DFT results

Within optB88-vdW//r2SCAN+rVV10, the reaction O-H* + RuCpEt(CO)2 → O-Ru(C5H5)(CO)2* + C2H6 (RuCpEt(CO)2 = dicarbonyl(cyclopentadienyl)(ethyl)ruthenium) on methylated amorphous SiO2 (a model of SiOCH), with 2.8 Si-CH3 and 1.4 OH per nm² (1.45 nm² cell) (remark: r2SCAN+rVV10 missed its lab check on barriers; a lower path may exist; one patch of a glass that a learned potential made; the slab may have a lower form) is found to have an activation barrier relative to the adsorbed state of 1.56 eV and an apparent activation energy relative to the separated reactants of 0.57 eV.
Within HSE06-D3(BJ)//r2SCAN+rVV10 with a ωB97M-V cluster correction, the etch step (*Si)2SiCl2 + Cl(g) → (*Si)SiCl3 + *Si• (Cl• breaking the Si-Si back bond; once the site has reacted with 1 Cl2) on Si(100) 2×1 with both atoms of every dimer bearing one Cl (1.18 nm² cell) (remark: r2SCAN+rVV10 missed its lab check on barriers; includes the strain of a crowded layer; semilocal DFT tends to lower or remove radicals' barriers; the path was followed in a higher electronic state; the saddle may be that of another motion) is found to have an Ea from the adsorbed state of 0.01 eV and an activation energy of the reverse reaction of 2.46 eV.